Simulation summary

crystal  symmetry  system  theory  surface energy [J/m²]
Co3Pt4Cu  P4/mmm  (110) surface, 9.5 Å film  DFT-PBEsol  2.47